When orthorhombic Pd2 Te1 (Pnma) is calculated with r²SCAN, the bulk modulus is 79 GPa. When antiperovskite Mn3CuN (Pm-3m) is calculated with r²SCAN, the theoretical band gap is 0.00 eV.